Simulation summary

| Compound | Symmetry | Case | Functional | Remark | Result |
|---|---|---|---|---|---|
| α-cristobalite SiO2(101) with 2.4 OSiMe3 and 2.4 OH per nm² | - | N atom (in a molecule with no bond to the surface; bonded to 2 C; accepting an H bond from O) of intact adsorbed imidazole, coverage 0.61 per nm² | r2SCAN on r2SCAN+rVV10 geometries | one of several forms of this termination | ground-state QTAIM charge of N -1.29 e; final-state Bader charge of N, including the core-hole charge -1.16 e; core-hole-induced increase in the adsorbate's Bader electron count (overestimates CT) 0.12 |
| bulk diffusion of indium in bcc molybdenum | - | - | DFT-PBEsol | the same calculation in r2SCAN missed its lab check | activation enthalpy of diffusion, including any defect formation enthalpy 3.94 eV |
| ScAl₃ | Pm3̄m | Cu₃Au-type, simple shear on the (001) plane in the [110] direction, other stress components relaxed | DFT (r2SCAN) | - | ε_⊥ (normal to the slip plane) at shear strain γ = 21% 5.7 % |
| NbP | I4₁md | free-standing (112) slab, 0.66 nm thick,, non-symmetric slab, 6 layers of atoms, niobium-terminated upper face decorated with ordered chlorine adatoms at an areal density of 3.4 nm⁻² | PBEsol + non-self-consistent spin-orbit coupling on rescaled r2SCAN geometries | functionals differ widely on its moments | density of states at the Fermi energy per conductor atom 0.775 states/(eV atom) |
| rock salt MgO | - | F_O-Sc_Mg complex, global-minimum configuration found for each charge state | hybrid DFT (HSE06) | the supercell may bias an open shell's anisotropy; not checked against measurements | min eig(P_ij), elastic dipole tensor, q = +1, E_F − E_VBM = 0 (positive for expansion) 7.4 eV; middle of the three eigenvalues of the elastic dipole P, charge state q = +1, Fermi level pinned at the VBM, P > 0 for expansion 7.9 eV; maximum eigenvalue of the elastic dipole tensor P_ij for q = +1 and E_F = E_VBM (positive = expansive) 10.2 eV |
| ZrSiO₄ | I4₁/amd | Al_Si-Hᵢ complex, charge -1, spin 1/2, about C1 symmetry, nucleus: O with 1 Si at 1.61 Å and 2 Zr at 2.17 to 2.19 Å, 2.17 Å from the atom with the most spin | hybrid DFT (HSE06) | this charge is never the stable one | isotropic ¹⁷O HFCC 5.18 MHz; ¹⁷O anisotropic HFCC A_aniso (A∥ = A_iso + 2A_aniso) -2.08 MHz; Voronoi spin population of the atom 0.043 electrons; site-projected net spin of s character (PAW sphere) -0.001 electrons; net p-electron spin within the atom's projector augmented-wave sphere 0.003 electrons |
| inward diffusion of H at the Rh(100) surface | - | the most weakly bound atom of an adsorbed layer of 10.4 H atoms/nm² (6 per cell), with the others left on the surface, from its most stable site on the surface to that up to 2.15 Å deep | BEEF-vdW on rescaled rev-vdW-DF2 geometries | not checked against measurements; the saddle leads to a state with another adatom moved | overall barrier height excluding zero-point energy 0.93 eV |
| zinc blende InP | - | Pᵢ, overall spin moment 0 μB when the defect charge is +3, 1 μB when it is +2 | DFT (r2SCAN) | one charge is never the lowest (negative U) | ΔQ (+3/+2) 5.40 amu^½ Å; largest atomic displacement between the +3 and +2 charge states 0.63 Å |
| a parallel bilayer of CdI2-type ZnBr2 on HfSe2 sliding from AbC AbC to AbC BcA stacking | - | sites lettered from the bottom, anions in capitals, strained to a common lattice | DFT (LDA) | not checked against measurements; the LDA lacks long-range dispersion | interlayer binding energy (AbC AbC stacking) 9.90 meV/Å^2 |
| the aqueous reaction SiF3(CH2Cl) + H2O → CH3Cl + SiF3(OH) | - | undissociated molecules at 1 mol/L in pure water, no explicit solvent | ωB97M-V/SMD//B3LYP-D4 | checked against only a few measurements | Gibbs free energy change for the reaction at 25 °C -110.9 kJ mol⁻¹; E_el(products) − E_el(reactants) -98.6 kJ mol⁻¹ |
| clean TiN(100) surface | - | one impact of a neutral 15 eV Ar atom, normal incidence, on a line 1.08 Å from N at the top and 1.12 Å from Ti 0.2 Å below the top, slab at 0 K, depth measured down from the highest host atom, negative above it | r2SCAN molecular dynamics | one trajectory, not a mean | shortest projectile–atom distance in the 61.5 fs snapshot 2.35 Å; shortest projectile–atom distance in the 81.2 fs snapshot 2.51 Å; shortest projectile–atom distance in the 98 fs snapshot 3.01 Å; shortest projectile–atom distance in the 112 fs snapshot 3.43 Å; shortest projectile–atom distance in the 126.1 fs snapshot 3.74 Å; shortest projectile–atom distance in the 140.1 fs snapshot 4.06 Å |
| wurtzite-type ZnO with cadmium substituted on 8.33% of the cation sites | - | film orientation (0001), 0% biaxial strain, single quasi-random Zn₄₄Cd₄O₄₈ supercell, mono-domain | DFT (r2SCAN) | not checked against measurements | elastic constant C11 201 GPa; elastic constant C12 126 GPa; elastic constant C13 111 GPa; elastic constant C33 208 GPa; elastic constant C44 36 GPa |
| chlorine transfer to the surface (Si₂Cl₆* → SiCl₂SiCl₃* + Cl*) on Si-terminated CoSi₂(111) with an initial Si adatom density of 16.1 nm⁻² | - | cell cross-section 1.12 nm^2 | RPBE//rev-vdW-DF2 | the reactant is unbound in this method, so this means little | activation energy (E_a) relative to the adsorbed reactant state 1.21 eV |
| monoclinic HfO2 | P21/c | W on Hf's site next to a vacancy of O, charge 0, spin 1, on the O site with 4 Hf at a mean 2.20 Å, about C1 symmetry, nucleus: Hf with 7 O at 2.04 to 2.25 Å, 3.4 Å from the atom with the most spin | DD-PBE0 on HSE06 geometries | hardly checked against measurements for such a metal; the isotropic part lacks core polarization | isotropic hyperfine coupling constant of ¹⁷⁷Hf 11.7 MHz; axial part (A∥ − A_iso)/2 of the ¹⁷⁷Hf hyperfine tensor 0.32 MHz |
| amorphous oxide with a metal composition of In:Ga:Zn = 3:1:2 | - | O atom (bonded to 1 In, 1 Ga and 2 Zn; 2.90 Å from the defect) at an O vacancy holding one H (charge -1; as H on metal; the missing O was bonded to 1 In and 2 Zn; nearest metals Zn at 1.8 Å, Zn at 2.0 Å, In at 2.1 Å, In at 3.3 Å and Ga at 3.4 Å) | DFT (r2SCAN) | not checked against measurements; a learned potential made the glass; it may ionize in a larger cell; metals trap two of the electrons, and in HSE06 such forms are almost never as stable as charge +1; without the cell's charged background, about 0.2 eV higher per unit of positive charge; with the core hole its sign may differ | initial-state chemical shift of the O 1s binding energy from its mean in the defect-free film 0.55 eV; initial-state chemical shift of the O 1s XPS binding energy from the same atom's defect-free value 0.16 eV |
| amorphous oxide with a metal composition of In:Ga:Zn = 1:4:1 | - | O atom (bonded to 1 In and 2 Ga; 2.50 Å from the defect) at interstitial H (charge -1; as H on metal; nearest metals Ga at 1.8 Å, In at 1.9 Å, Ga at 2.8 Å, Ga at 3.0 Å and Zn at 3.2 Å) | DFT (r2SCAN) | such values missed their lab check; a learned potential made the glass; usually not the lowest form at this charge | ¹⁷O quadrupolar coupling constant C_Q 5.39 MHz; electric field gradient asymmetry parameter 0.08 |
| NiSi2 | Fm-3m | F trapped at a vacancy of Ni, F next to 2 Si, one Si atom moved from its own site to a site of Ni | DFT (r2SCAN) | rough, from a coarse k-mesh | relaxation volume 9.9 Å^3 |
| lattice diffusion of Mg in Al | - | - | RPBE | the same calculation in r2SCAN missed its lab check | migration energy of the substitutional magnesium–aluminum vacancy complex 0.55 eV |
| a free-standing (101) film of 7 cation layers cut from polar orthorhombic (Pca21) ZrO2 | - | polar axis c, bare | HSE06 on r2SCAN+rVV10 geometries | not checked against measurements; it may have no barrier to the lower form; only metastable | vacuum level offset ΔE_vac (positive polar face minus negative polar face) -1.94 eV |
| second transition state in the aqueous cleavage of the Si-O bond of Si(OH)3-OSi(CH3)3 (a cluster model of a silylated oxide or low-k film) by acid hydrolysis with H3O⁺ | - | 3 further explicit waters, etchant at 1 mol/L, associative path; at this point: Si-O breaks and H transfer | ωB97M-V/SMD//B3LYP-D4 | - | Wiberg bond order between the central Si and the leaving O 0.29; IAO partial charge of the central Si 1.90 e; IAO charge q(O) of the leaving atom -0.83 e |
| a-InZnO (In:Zn = 1:3) | - | metal atom (of those within 4 Å) whose 1s level changes most at an O vacancy (charge +2) | LAK on r2SCAN geometries | such values missed their lab check; a learned potential made the glass; some sites include a lasting rearrangement of the glass | average absolute value of e²qQ/h (C_Q) for ⁶⁷Zn at 31 such sites occupied by zinc 42.2 MHz; smallest absolute ⁶⁷Zn NQCC (C_Q) of 31 sites with Zn in that position 14.8 MHz; ⁶⁷Zn C_Q magnitude (max of 31 Zn sites) 64.1 MHz; 1σ scatter of absolute ⁶⁷Zn C_Q values over 31 sites occupied by Zn 16.1 MHz; average absolute quadrupolar coupling constant C_Q of Zn-67, 18 sites bonded to 3 O 54.8 MHz; average absolute quadrupolar coupling constant C_Q of Zn-67, 13 sites bonded to 4 O 24.7 MHz |
| ZrN | Fm3̄m | under [221] uniaxial tensile stress | DFT (r2SCAN) | - | initial modulus of elasticity 340 GPa |
| 2H-AlN | - | S_N-V_Al complex, charge +1, spin 3/2, about Cs symmetry, nucleus: Al with 4 N at 1.88 to 1.89 Å, 1.88 Å from the atom with the most spin, mean of 2 alike, the higher in isotropic coupling's size of 2 such | hybrid DFT (HSE06) | the ground state is unsure; the isotropic part lacks core polarization | ²⁷Al isotropic hyperfine coupling constant -9.76 MHz; b(²⁷Al) = (A_∥ − A_iso)/2 0.33 MHz |
| Si(100)-(2×1), with one Br on each dimer atom | - | etch step (*Si)2SiBr2 + H2O(g) → (*Si)SiBr2(OH) + *SiH (H2O breaking the Si-Si back bond; once the site has reacted with 1 Br2), 1.18 nm² cell | HSE06-D3(BJ)//r2SCAN+rVV10 | not checked against measurements; includes the strain of a crowded layer; one ligand starts as a bridge to another atom; other bonds change too | energy of the product state with respect to the non-interacting reactants -1.26 eV |
| bare (111)-oriented silver surface | - | ordered monolayer of the amine C18H39N (R-NH2 → RNH2*, R = octadecyl), areal density 4.63 nm⁻², 1-molecule supercell | optB88-vdW on rev-vdW-DF2 geometries | this kind of calculation missed its lab check; such changes were mostly too negative; noisy by about 0.05 eV | work function change upon coating -2.45 eV |
| a free-standing (101) film of 6 cation layers cut from tetragonal (P42/nmc) ZrO2 | - | indexed on a 3.6 × 3.6 × 5.2 Å cell, bare, doped with 1 Zn for Zr and 1 O vacancy per 45 Å² cell, dopants in the outermost cation layer | LDA on r2SCAN+rVV10 geometries | not checked against measurements; the doped film is only metastable | Zn solution energy with wurtzite ZnO as source and monoclinic ZrO₂ as sink 0.529 eV per Zn; dopant-induced shift in the vacuum-level step ΔE_vac (dopant side minus far side) 0.00 eV |
| antiparallel bilayer of CdI2-type CaCl2 midway between AbC AcB and AbC BaC stacking | - | anion positions in capital letters, lowest atomic plane first | optB86b-vdW | not checked against measurements | total energy relative to the AbC AcB stacking 16.90 meV per unit cell; d_int (distance between the layers' facing atomic planes) 3.075 Å |
| ligand exchange Ni(acac)2 + SiH₂I₂ → Ni(acac)I + SiH₂IOC(CH₃)(CHC(CH₃)(O)) in the gas phase | - | acac: acetylacetonate | PBE0-D3(BJ)//ωB97X-D3(BJ) | not checked against measurements; the saddle lies below the separated products; a ground state's spin is unsure | activation enthalpy at 298 K relative to the separated reactants on the triplet surface 8.3 kJ mol⁻¹ |
| gas-phase reaction Hf(CH3O)3Cp + Si(NH2)4 → Hf(CH3O)2(NH2)Cp + Si(NH2)3(OCH3) | - | second reactant: a molecular model of an amino group; surface modeled: silicon nitride | ωB97X-D3(BJ) | - | S(products) − S(reactants) at 298 K and 1 bar 24.6 J/(mol K) |
| reaction HCl* → Cl* + H* on Ru/Si-terminated CsCl-type RuSi(110) precovered with 3.1 Cl per nm² | - | cell cross-section 0.97 nm^2 | harmonic transition-state theory on r2SCAN+rVV10//rev-vdW-DF2 | the same calculation in rev-vdW-DF2 missed its lab check on clean surfaces' barriers | log10(k_rev/s⁻¹) at 300 °C, per site at unit coverages 3.3 |
| a-InZnO (In:Zn = 1:2) | - | H atom (of a hydroxyl; nearest O at 0.993 and 1.74 Å; its O has Zn at 2.07 Å (which has 5 O), In at 2.25 Å (5 O), In at 2.26 Å (4 O)) at interstitial H (charge -1; as a hydroxyl; nearest metals Zn at 2.4 Å, Zn at 2.4 Å, Zn at 2.4 Å, Zn at 2.4 Å and In at 2.5 Å) | HSE06 on r2SCAN geometries | such values missed their lab check, which had only other elements; a learned potential made the glass; it may ionize in a larger cell; metals trap two of the electrons, and in HSE06 such forms are almost never as stable as charge +1 | C_Q(²H) 0.209 MHz; electric field gradient asymmetry parameter 0.01 |
| beta-Si₃N₄ | - | Hf_Si-V_N complex, nitrogen site having 3 silicon neighbours, mean distance 1.73 Å, excess of spin-up over spin-down worth 1 μB at charge 0 and 0 μB at charge -1 | HISS | - | ΔQ (0/-1) 1.65 amu^½ Å; largest atomic displacement between the 0 and -1 charge states 0.12 Å |